Calculated properties

formula  space group  system  functional  remark  result
Hf<sub>2</sub>Pt<sub>3</sub>Zn  P4mm, No. 99  -  r2SCAN  -  E<sub>form</sub> -1.0 eV per atom
Pt2Al3  P-3m1  (01-11) surface  r2SCAN  on (01−11), S next to Al, H to Pt  E<sub>a</sub>(H<sub>2</sub>S* dissociation, r2SCAN) 0.11 eV; DFT-r2SCAN transition-state energy for bond cleavage in H<sub>2</sub>S -0.383 eV
YPt2Si2  P4/nmm  -  r2SCAN+rVV10  -  net spin moment 0.0 μ_B/atom
Ba<sub>4</sub>Nb<sub>2</sub>O<sub>9</sub>  P-6, No. 174  -  r2SCAN  -  crystallographic density D<sub>x</sub> 5.61 g/cm^3; E<sub>coh</sub> per atom 6.24 eV per atom
V3Ni  Pm-3n  -  r2SCAN  -  max. atomic moment 0.45 μ_B; saturation magnetic polarisation J<sub>s</sub> 0.00 T; absolute DOS spin polarization at E<sub>F</sub> 0.00 %; energy change from FM to the most stable non-FM ordering -7 meV per magnetic atom
Ti<sub>8</sub>C<sub>5</sub>  R-3m, No. 166  -  PBEsol  -  theoretical electronic band gap 0.0 eV
CdZn4Te4Se  Imm2  neutral Se vacancy, Se-rich  r2SCAN+rVV10  -  formation enthalpy 3.2 eV
Sc<sub>2</sub>ZrN<sub>2</sub>  Immm, No. 71  neutral nitrogen vacancy defect (VN)  r2SCAN  -  ΔM<sub>tot</sub> per vacancy 0.00 μ_B
cubic platinum dibismuthide  -  -  r2SCAN  -  formation energy E<sub>f</sub> of the most favorable swap defect between two different elements 2.24 eV
Fe<sub>5</sub>Zn<sub>3</sub>  Cmmm, No. 65  -  r2SCAN  -  max. atomic moment 2.81 μ_B; saturation magnetic polarisation J<sub>s</sub> 1.52 T; absolute DOS spin polarization at E<sub>F</sub> 52 %; energy change from FM to the most stable non-FM ordering 108 meV per magnetic atom
CoSn3  Cmce  (100) surface  RPBE  -  ΔE_H (RPBE) 0.37 eV
Sc<sub>6</sub>Rh<sub>2</sub>In  Immm, No. 71  -  r2SCAN  -  volume per atom 21 Å3/atom